{"formula": "La₃Ga₄", "sg": "Immm, No. 71", "xc": "r2SCAN", "B0 [GPa]": 56}